DFT results

SrAu2 (P6/mmm), -0.5% biaxial strain in the (0001) plane
functional: PBE+D3(BJ)
density of states N(E) averaged over approximately EF ± 0.2 eV: 0.321 states/eV per atom
mean Fermi velocity ⟨vF⟩: 8.132 10⁵ m/s
strain-induced change in total energy: 0.700 meV atom⁻¹
average in-plane stress (tensile positive): -0.873 GPa

Mn2HgSn2 (Cmce)
functional: PBE
lattice parameter along the a axis: 5.815 angstrom
b-axis length: 20.10 angstrom
lattice constant c: 6.641 angstrom

ThSi (Pnma)
functional: optB88-vdW
remark: doubtful: it includes the strain energy of another functional's geometry
E_form: -0.65 eV/atom
lab value: formation enthalpy -126 kJ/mol (298 K)

ScGe2SbSe5, two-dimensional crystal, +3% biaxial strain in its plane
functional: PBEsol
⟨dNN⟩: 2.760 angstrom
height difference Δz between the highest and lowest atoms: 12.60 angstrom
minimum first-shell coordination distance d_min of Se: 2.628 angstrom
largest Se–ligand distance in the first coordination shell: 2.994 angstrom